HfO2 (#137), -1.2% (001) biaxial strain | DFT-r2SCAN | strain normal to the (001) plane: 0.559 %
FeSbAs (#31) | PET-OMat-S (machine-learned potential) | volume: 18 Å³ per atom